Calculated properties

DyAl (space group Pbcm) was studied in r2SCAN meta-GGA, where its reflectance at 450 nm equals 49 %, its reflectance at 550 nm equals 54 %, its reflectance at 633 nm equals 56 % and its reflectance at 650 nm equals 57 %.
Within r2SCAN meta-GGA, PuLa₃S₄ (space group C2/m) is found to have an average net Bader charge per La atom of 1.59 e, an average net Bader charge per Pu atom of 1.46 e and an average net Bader charge per S atom of -1.56 e.
Au₆RhMg₅ (space group Immm) was studied in r2SCAN meta-GGA, where its E_form equals -0.51 eV atom⁻¹.
Within r2SCAN+rVV10, BiZnBaF (space group P4/nmm) is found to have an ε2^inter(3 eV) of 10 and an ε2^inter(5 eV) of 7.1.
VTi₄H₁₀ (space group I4/m) was studied in r2SCAN meta-GGA, where its reflectance at 450 nm equals 47 %, its reflectance at 550 nm equals 52 %, its reflectance at 633 nm equals 56 % and its reflectance at 650 nm equals 57 %.
GaRh₁₂Fe₃ (space group P4/mmm) was studied in r2SCAN meta-GGA, where its average volume per atom equals 13.5 Å^3/atom.
LiMn3F7 (space group Cmcm) was studied in r2SCAN+U shifted to the HSE06 gap, where its direct absorption edge (α = 1 μm⁻¹) equals 6.01 eV, its computed absorption edge offset above Eg equals 0.97 eV, its direct absorption edge (α = 10 μm⁻¹) equals 7.67 eV, its absorption coefficient at 589 nm from direct transitions equals 0.00 per μm and its ideal solar cell efficiency for a 0.5 μm thick absorber with direct absorption only equals 0.0 %.
Within r2SCAN+rVV10, AlAuBa₂ (space group R3m) is found to have a bulk resistivity times mean free path along the axis where the product is largest of 49.9 ×10⁻¹⁶ Ω m² and a transport spin polarization of -5 %.